Relaxed structures from a DFT study of Be on Al's site next to a vacancy of N in AlN (P63mc)

They can include metastable forms, forms that only their symmetry keeps from distorting, and reference structures, such as a clean host or a free molecule. Many lattices were held, and may come from another functional. Learned potentials proposed many of the starting structures, and made any amorphous part.

A supercell with the defect (35 Al, 1 Be and 35 N atoms, charge -1, net moment 1 μB), relaxed in r2SCAN:
71
Lattice="-7.7678 -2.6908 -4.9789 7.7678 2.6908 -4.9789 4.6607 -8.0725 4.9789" pbc="T T T"
N -1.55 -0.891 -8.055
N 1.554 -0.906 -8.09
Al 0.006 -1.795 -7.471
N -1.549 -4.494 -5.581
N 1.542 -4.5 -5.579
N 4.607 -4.425 -5.552
N -3.116 -1.786 -5.582
N -0.023 -1.798 -5.579
N 4.692 0.835 -5.528
Al 1.554 -6.282 -4.975
Al 4.646 -6.241 -4.965
Al -3.105 -3.588 -5.003
Al 0.007 -3.584 -4.975
Al 3.02 -3.437 -4.966
Al -1.559 -0.902 -4.974
Al 6.22 1.792 -4.973
Al 1.619 -1.043 -4.943
Be 4.971 -0.719 -4.843
N -1.559 -6.264 -3.061
N 1.551 -6.284 -3.073
N 4.673 -6.292 -3.063
N 7.777 -6.291 -3.058
N -3.103 -3.584 -3.118
N -0.009 -3.589 -3.068
N 6.219 -3.595 -3.071
N -1.565 -0.902 -3.069
N 4.68 -0.885 -3.149
N 7.771 -0.897 -3.081
N 3.121 -3.622 -3.037
N 1.526 -0.862 -3.025
Al 3.114 -1.788 -2.573
Al -3.129 -7.15 -2.477
Al -0.009 -7.171 -2.479
Al 3.109 -7.176 -2.48
Al 6.227 -7.209 -2.476
Al -4.647 -4.498 -2.49
Al 1.55 -4.486 -2.488
Al 4.672 -4.499 -2.479
Al 7.768 -4.495 -2.477
Al -0.005 -1.791 -2.478
Al 6.206 -1.792 -2.508
Al 9.323 -1.792 -2.494
Al 4.658 0.889 -2.509
Al -1.583 -4.463 -2.448
Al -3.105 -1.83 -2.448
N -1.562 -9.833 -0.573
N 6.243 -7.256 -0.571
N -0.023 -7.156 -0.576
N 3.106 -7.176 -0.578
N 1.543 -4.488 -0.592
N 4.684 -4.512 -0.581
N 7.773 -4.516 -0.574
N 10.877 -4.482 -0.583
N 0.005 -1.79 -0.584
N 3.119 -1.789 -0.635
N -1.594 -4.426 -0.55
Al -0.002 -8.958 0.014
Al 1.546 -6.275 0.007
Al 4.686 -6.311 0.012
Al 7.791 -6.338 0.011
Al -1.593 -6.229 0.009
Al -0.003 -3.582 0.002
Al 3.115 -3.589 -0.043
Al 6.223 -3.593 0.011
Al 1.566 -0.889 -0.031
N 3.097 -3.604 1.849
N 1.55 -6.286 1.904
N 4.656 -6.264 1.914
N 7.763 -6.272 1.91
Al 3.106 -7.178 2.495
Al 6.206 -7.156 2.508

A supercell with the defect (35 Al, 1 Be and 35 N atoms, charge -1, net moment 1 μB), relaxed in HSE06:
71
Lattice="-7.7678 -2.6908 -4.9789 7.7678 2.6908 -4.9789 4.6607 -8.0725 4.9789" pbc="T T T"
N -1.549 -0.891 -8.055
N 1.554 -0.906 -8.092
Al 0.007 -1.795 -7.471
N -1.55 -4.494 -5.582
N 1.542 -4.499 -5.578
N 4.606 -4.424 -5.551
N -3.117 -1.786 -5.583
N -0.022 -1.798 -5.578
N 4.691 0.832 -5.527
Al 1.554 -6.282 -4.976
Al 4.645 -6.241 -4.965
Al -3.104 -3.587 -5.004
Al 0.006 -3.585 -4.976
Al 3.02 -3.438 -4.964
Al -1.559 -0.903 -4.974
Al 6.22 1.791 -4.973
Al 1.619 -1.042 -4.941
Be 4.967 -0.72 -4.844
N 4.68 -0.885 -3.152
N -1.559 -6.264 -3.06
N 1.551 -6.283 -3.073
N 4.673 -6.292 -3.063
N 7.777 -6.291 -3.058
N -3.103 -3.584 -3.119
N -0.01 -3.589 -3.068
N 6.219 -3.595 -3.071
N -1.565 -0.902 -3.069
N 7.771 -0.897 -3.08
N 3.122 -3.62 -3.036
N 1.528 -0.863 -3.024
Al 3.115 -1.787 -2.569
Al -3.13 -7.15 -2.477
Al -0.009 -7.17 -2.48
Al 3.109 -7.177 -2.48
Al 6.228 -7.21 -2.476
Al -4.647 -4.497 -2.493
Al 1.55 -4.485 -2.489
Al 4.672 -4.499 -2.479
Al 7.768 -4.495 -2.477
Al -0.004 -1.791 -2.479
Al 6.206 -1.792 -2.509
Al 9.323 -1.791 -2.494
Al 4.659 0.889 -2.511
Al -1.585 -4.463 -2.447
Al -3.105 -1.831 -2.447
N -1.562 -9.832 -0.573
N 6.244 -7.258 -0.571
N -0.023 -7.156 -0.576
N 3.106 -7.176 -0.577
N 1.543 -4.488 -0.592
N 4.685 -4.513 -0.581
N 7.773 -4.516 -0.574
N 10.877 -4.483 -0.583
N 0.005 -1.79 -0.585
N 3.12 -1.789 -0.633
N -1.598 -4.425 -0.548
Al -0.001 -8.957 0.014
Al 1.546 -6.274 0.007
Al 4.686 -6.312 0.012
Al 7.792 -6.339 0.011
Al -1.594 -6.228 0.009
Al -0.005 -3.582 0.002
Al 3.115 -3.589 -0.043
Al 6.223 -3.593 0.011
Al 1.566 -0.888 -0.032
N 3.097 -3.603 1.848
N 1.551 -6.285 1.905
N 4.656 -6.264 1.914
N 7.764 -6.272 1.91
Al 3.106 -7.178 2.495
Al 6.207 -7.156 2.508

A supercell with the defect (35 Al, 1 Be and 35 N atoms, charge -1, net moment 1 μB), relaxed in PBEsol:
71
Lattice="-7.7678 -2.6908 -4.9789 7.7678 2.6908 -4.9789 4.6607 -8.0725 4.9789" pbc="T T T"
N -1.549 -0.891 -8.055
N 1.555 -0.907 -8.091
Al 0.008 -1.795 -7.472
N -1.549 -4.493 -5.582
N 1.547 -4.494 -5.576
N 4.605 -4.425 -5.551
N -3.115 -1.786 -5.583
N -0.013 -1.796 -5.577
N 4.687 0.824 -5.525
Al 1.556 -6.279 -4.976
Al 4.645 -6.242 -4.966
Al -3.105 -3.588 -5.003
Al 0.006 -3.584 -4.975
Al 3.03 -3.435 -4.968
Al -1.556 -0.903 -4.974
Al 6.218 1.787 -4.974
Al 1.632 -1.036 -4.95
Be 4.955 -0.726 -4.843
N 4.678 -0.886 -3.153
N -1.559 -6.264 -3.06
N 1.552 -6.284 -3.073
N 4.673 -6.293 -3.063
N 7.778 -6.289 -3.057
N -3.107 -3.586 -3.117
N -0.013 -3.59 -3.068
N 6.218 -3.596 -3.071
N -1.566 -0.903 -3.068
N 7.769 -0.898 -3.08
N 3.12 -3.618 -3.04
N 1.53 -0.866 -3.031
Al 3.117 -1.787 -2.568
Al -0.009 -7.17 -2.48
Al 3.109 -7.177 -2.48
Al 6.228 -7.209 -2.478
Al -3.129 -7.15 -2.478
Al -4.649 -4.497 -2.48
Al 1.549 -4.486 -2.49
Al 4.671 -4.5 -2.479
Al 7.768 -4.494 -2.477
Al -0.004 -1.792 -2.481
Al 6.204 -1.792 -2.51
Al 9.323 -1.79 -2.493
Al 4.659 0.888 -2.511
Al -1.588 -4.464 -2.446
Al -3.107 -1.831 -2.446
N -1.561 -9.832 -0.573
N 6.245 -7.257 -0.572
N -0.024 -7.155 -0.575
N 3.107 -7.176 -0.576
N 1.54 -4.488 -0.592
N 4.685 -4.513 -0.58
N 7.775 -4.515 -0.573
N 10.877 -4.485 -0.582
N 0.004 -1.792 -0.585
N 3.12 -1.789 -0.636
N -1.609 -4.425 -0.546
Al 0 -8.957 0.014
Al 1.547 -6.274 0.007
Al 4.687 -6.312 0.012
Al 7.792 -6.336 0.01
Al -1.594 -6.229 0.008
Al -0.01 -3.583 0.001
Al 3.114 -3.588 -0.044
Al 6.224 -3.592 0.011
Al 1.567 -0.889 -0.032
N 3.097 -3.6 1.85
N 1.551 -6.284 1.906
N 4.656 -6.264 1.914
N 7.763 -6.272 1.91
Al 3.107 -7.179 2.495
Al 6.207 -7.157 2.507

A supercell with the defect (35 Al, 1 Be and 35 N atoms, charge -1, net moment 1 μB), relaxed in RPBE:
71
Lattice="-7.7678 -2.6908 -4.9789 7.7678 2.6908 -4.9789 4.6607 -8.0725 4.9789" pbc="T T T"
N -1.55 -0.893 -8.055
N 1.558 -0.909 -8.086
Al 0.008 -1.796 -7.472
N -1.549 -4.493 -5.582
N 1.548 -4.494 -5.577
N -3.114 -1.787 -5.584
N -0.013 -1.795 -5.578
N 4.602 -4.422 -5.55
N 4.685 0.821 -5.526
Al 1.556 -6.279 -4.976
Al 4.644 -6.24 -4.966
Al -3.106 -3.588 -5.001
Al 0.007 -3.583 -4.976
Al 3.027 -3.421 -4.972
Al 1.641 -1.046 -4.954
Al -1.555 -0.904 -4.975
Al 6.217 1.786 -4.975
Be 4.949 -0.73 -4.85
N 4.673 -0.889 -3.16
N -1.559 -6.264 -3.06
N 1.552 -6.283 -3.072
N 4.674 -6.293 -3.062
N 7.778 -6.289 -3.058
N -3.107 -3.586 -3.115
N -0.012 -3.591 -3.067
N 6.218 -3.596 -3.07
N -1.566 -0.903 -3.069
N 7.768 -0.898 -3.081
N 3.122 -3.618 -3.042
N 1.531 -0.864 -3.033
Al 3.114 -1.788 -2.569
Al -0.008 -7.17 -2.48
Al 3.109 -7.177 -2.48
Al 6.229 -7.21 -2.476
Al -3.13 -7.148 -2.477
Al -4.645 -4.494 -2.462
Al 1.55 -4.484 -2.491
Al 4.671 -4.5 -2.479
Al 7.768 -4.493 -2.477
Al -0.003 -1.791 -2.483
Al 6.202 -1.792 -2.512
Al 9.322 -1.789 -2.493
Al 4.658 0.885 -2.513
Al -1.587 -4.464 -2.446
Al -3.106 -1.831 -2.446
N -1.562 -9.832 -0.572
N 6.246 -7.26 -0.571
N -0.024 -7.155 -0.575
N 3.107 -7.176 -0.577
N 1.541 -4.487 -0.592
N 4.684 -4.513 -0.578
N 7.774 -4.515 -0.573
N 10.876 -4.485 -0.582
N 0.005 -1.791 -0.585
N 3.12 -1.789 -0.636
N -1.612 -4.426 -0.548
Al 0 -8.957 0.013
Al 1.547 -6.274 0.006
Al 4.689 -6.314 0.011
Al 7.792 -6.337 0.01
Al -1.595 -6.229 0.008
Al -0.012 -3.583 0
Al 3.114 -3.586 -0.04
Al 6.223 -3.592 0.01
Al 1.568 -0.89 -0.029
N 1.551 -6.284 1.906
N 4.656 -6.263 1.915
N 7.764 -6.271 1.91
N 3.096 -3.596 1.855
Al 3.107 -7.179 2.494
Al 6.207 -7.156 2.507
